Simulation summary

Task: estimate the r²SCAN result for an O atom (bonded to 2 In and 1 Ga; 3.62 Å from the defect) at interstitial H (charge +1; as a hydroxyl; nearest metals Ga at 2.6 Å, Zn at 2.7 Å, In at 2.7 Å, In at 3.0 Å and In at 3.0 Å) in amorphous InGaZnO4 (cooled at 270 K/ps) (remark: such values missed their lab check; a learned potential made the glass; includes a lasting rearrangement of the glass).
Answer: ¹⁷O quadrupole coupling constant (C_Q) 5.68 MHz and asymmetry ηQ of the quadrupole coupling tensor 0.23

Q: What does r2SCAN+rVV10 give for a T-phase (P42/nmc) HfO2 (101) film with 5 layers of metal ions and vacuum on both sides (planes indexed in a 3.6 × 3.6 × 5.2 Å lattice, strained by -3% along both in-plane axes, bare surfaces) (remark: this method missed its lab check)?
A: The cation layer 1–2 spacing change vs. bulk (layer 1 at surface, avg. of both sides) is -8.5 % and the cation layer 2–3 spacing change vs. bulk (layer 1 at surface, avg. of both sides) is -6.4 %.

Q: What does LC-ωPBE-D3(BJ)/SMD//B3LYP-D4 give for the aqueous cleavage of the Ge-Si bond of Ge(SiH3)2F-SiH3 (a cluster model of SiGe) by F⁻ (3 further explicit waters, etchant at 1 mol/L, direct path with no adduct) (remark: this method missed its lab check; the change with temperature is unreliable; ωB97M-V's barriers for Ge and SiGe are far above those from measured etch rates)?
A: The base-10 logarithm of the per-bond Eyring rate in s⁻¹ at 80 °C and an etchant concentration of 1 mol L⁻¹ is -12.8.

Task: estimate the r2SCAN+rVV10 on rev-vdW-DF2 geometries result for an ordered monolayer of the phosphonic acid C2H7O3P (R-PO(OH)2 → RPO3H* + ½ H2, R = ethyl) on bare Cu(100) substrate (5.26 molecules per square nanometre, with 2 in the computational cell) (remark: this kind of calculation missed its lab check; such changes were mostly too negative; a proton has passed between the heads, so the equation gives their average form).
Answer: WF shift vs. uncoated substrate -0.91 eV

Task: estimate the r2SCAN+rVV10 result for the band of the Si-H stretch of SiH bonded to three Si (2 modes per cell) at the reacting site after the step SiH2Cl* → SiH* + HCl(g) (at two bonded surface atoms (Si-SiH2Cl and Si-H)) on otherwise H-covered Si(110) (1.3 nm² cell) (remark: not checked against measurements; this method's intensities are noisy on Si and Ge, and weak ones by twofold or more; the product may have lower forms).
Answer: surface-normal component of the infrared intensity per cell 10 km/mol

Q: What does PBE0-D3(BJ)/SMD//B3LYP-D4 give for the aqueous cleavage of the B-N bond of B(OH)2-NHB(NH2)2 (a cluster model of boron nitride) by H3PO4 (explicit solvation by 3 further H2O, 1 mol dm⁻³ etchant, by an associative mechanism) (remark: this method missed its lab check)?
A: The ΔG(separated reactants → product complex) at 25 °C is -31.5 kJ mol⁻¹.

Q: What does HSE06 on r2SCAN geometries give for an O atom (neighbours Ga at 1.82 Å (which has 3 O), In at 2.10 Å (6 O), In at 2.28 Å (5 O); 3.13 Å from the defect) at an O vacancy (charge +1; the missing O was bonded to 2 In and 1 Ga; nearest metals Ga at 1.6 Å, In at 2.5 Å, In at 2.6 Å, Zn at 2.9 Å and Ga at 2.9 Å) in amorphous mixed oxide of indium, gallium and zinc in the atomic proportions 2:3:1 (remark: not checked against measurements; a learned potential made the glass; this form is never the stable one in HSE06)?
A: The isotropic component of the ¹⁷O hyperfine tensor is -59.4 MHz, the principal ¹⁷O hyperfine coupling constant of smallest magnitude is -46.1 MHz, the intermediate-magnitude principal value of the ¹⁷O hyperfine tensor is -46.3 MHz and the ¹⁷O HFC tensor principal value of greatest magnitude is -85.8 MHz.

Q: What does r2SCAN-D4//ωB97X-D3(BJ) give for gaseous OsMe4⁻ (doublet, anion of: tetramethylosmium)?
A: The electronic energy difference E(quartet) − E(doublet) is 0.38 eV.

Task: estimate the HSE06 result for oxygen-vacancy-assisted migration of oxygen-site carbon in cubic scandium sesquioxide (path: the lowest for long-range travel, charge 0) (remark: not checked against measurements).
Answer: diffusion barrier 2.46 eV

Task: estimate the HSE06 result for P42/nmc tetragonal HfO2, In on 12.5% of cation sites, compensating O vacancies on 3.12% of O sites (stress-free, Hf28In4O62 SQS supercell, one configuration) (remark: the same calculation in r2SCAN+rVV10 missed its lab check; the tetragonal cell is distorted, and is tetragonal only on average; the cell is held, and may deform if free).
Answer: average clamped static dielectric constant 29.7, ε_min^S (static, smallest principal value) 21.9, median principal value of the static relative permittivity tensor, constant strain 28.3 and ε_max^S (static, largest principal value) 38.8

Task: estimate the transition-state theory on r2SCAN+rVV10 result for the reaction MoCp2H2 → MoH2(C5H5)* + C5H5* (MoCp2H2 = bis(cyclopentadienyl)dihydridomolybdenum) at a full inhibitor layer of acetylacetone (enol) (bound by Hacac → C5H7O2* + ½ H2; 3.4 per nm²), less one molecule per cell, on clean TiN(100) (1.78 nm² slab cell, gas phase at 10 Pa) (remark: not checked against measurements; a structure isn't fully relaxed; from a constrained structure, not a true saddle; its electronic state is in doubt; the final products' energy is unknown; with estimated vibrations).
Answer: lg(r_net / s⁻¹) per site, competing pathways excluded, T = 150 °C -40.2, lg(r_net / s⁻¹) per site, competing pathways excluded, T = 250 °C -32.7 and lg(r_net / s⁻¹) per site, competing pathways excluded, T = 350 °C -27.6

Q: What does harmonic transition-state theory on optB88-vdW//rev-vdW-DF2 give for the elementary step CH3C(CH3)CH3* → CH3C(CH2)CH3* + H* on the Ru/Si-terminated (110) surface of RuSi in the CsCl structure type (remark: the same calculation in rev-vdW-DF2 missed its lab check on barriers)?
A: The log10 of the forward rate coefficient in s⁻¹ at 200 °C is 8.8, the log10 of the forward rate coefficient in s⁻¹ at 300 °C is 9.7, the log10 of the forward rate coefficient in s⁻¹ at 400 °C is 10.4 and the log10(k_rev/s⁻¹) at 300 °C, per site at unit coverages is 9.5.

Q: What does rev-vdW-DF2 give for the band of the O-H stretch of hydrogen-bonded OH bonded to Si (one mode per cell) at the reacting site after the step Mo(CO)6 → Mo(CO)5* + CO on α-cristobalite SiO2(101) slab bearing 4.9 single silanols (≡Si-OH) per square nanometer of surface (1.6 nm² supercell) (remark: the product may have lower forms)?
A: The average length of the stretching bonds is 0.978 angstrom.

Q: What does LDA give for cubic rocksalt (B1) GaN with lithium and niobium substituting 8.33% and 8.33% of the cations, respectively (stress-free, Ga40Li4Nb4N48 SQS supercell, one configuration) (remark: the same calculation in r2SCAN+rVV10 missed its lab check)?
A: The energy difference from the wurtzite phase, E − E_wurtzite is 516.7 meV per formula unit.

Q: What does r2SCAN+rVV10 give for one Ar atom in glassy Si2N2O (at one cell's bottleneck, in a ring of 6 Si, 5 N and 1 O atoms, centred 1.82 Å from the nearest atom of the undisturbed glass, closest contact Ar to N 2.39 Å, at the transition state) (remark: a learned potential made the glass)?
A: The highest harmonic frequency from the guest-only partial Hessian is 390 cm^-1 and the 2nd highest harmonic frequency of the guest (host atoms fixed) is 240 cm^-1.

Task: estimate the scalar-relativistic Hartree-Fock result for an isolated system of one neutral rubidium atom and one neutral tin atom (lowest state identified, atoms colliding head-on, vs. initial relative kinetic energy) (remark: not checked against measurements).
Answer: internuclear separation at closest approach for E = 1000 eV 0.689 angstrom and internuclear separation at closest approach for E = 3000 eV 0.4829 angstrom